Calculated properties

| crystal | symmetry | case | theory | result |
|---|---|---|---|---|
| HfTi2ZrN4 | No. 156 | keeping the HfTi2MoN4 lattice | DFT-PBEsol | 300 K lattice-scattering resistivity in the basal plane 28.55 μΩ·cm; c-axis ρ_e-ph at room temperature 10.13 μΩ·cm; EPC constant λ 0.383; electron mean free path λ (300 K) 7.457 nm |
| Ir | - | under biaxial strain of +1.6% in the (111) plane | GFN1-xTB (tight binding) | strain-induced change in total energy 9.028 meV atom⁻¹; average in-plane stress (tensile positive) 5.588 GPa |
| stannite Ag2ZnSnS4 | - | +1.5% (001) biaxial strain, out-of-plane dimension fixed | PET-OMAD-S (machine-learned potential) | min. optical phonon freq. at Γ (imag. as negative) 51.64 1/cm |
| BaMnP | No. 129 | - | SevenNet-0 (machine-learned potential) | formation energy per atom -0.66 eV/atom |
| Ag5Sn | No. 189 | under biaxial strain of -2% in the (0001) plane | r²SCAN+D3(BJ) | V/N 17.3 Å³/atom |
| TiPt5P | P4/mmm | - | OFR2 | electronic DOS in a window of about ±0.2 eV centered on the Fermi energy 0.576 states/eV per atom |
| SiSSe | No. 46 | at 8 GPa | evGW@r²SCAN | calculated E_g 3.21 eV |
| Ra2Zn4AsP3 | No. 38 | - | PET-MAD-S 1.6 (machine-learned potential) | polycrystalline shear modulus in the Voigt-Reuss-Hill approximation 26.59 GPa; VRH Young's modulus 68.18 GPa; Poisson's ratio (Voigt–Reuss–Hill average) 0.282; polycrystalline longitudinal sound velocity 3.707 km/s; transverse sound velocity v_t of the polycrystalline aggregate 2.042 km/s; θ_D from elastic constants 238.4 K |